First-principles data

crystal; space group; functional; remark; formation energy referenced to the P21/c phases of HfZrO4 and TiZrO4 [meV per atom]
HfTiZr2O8; P-1; DFT (PBE); doubtful: it includes the strain energy of another functional's geometry; 8.583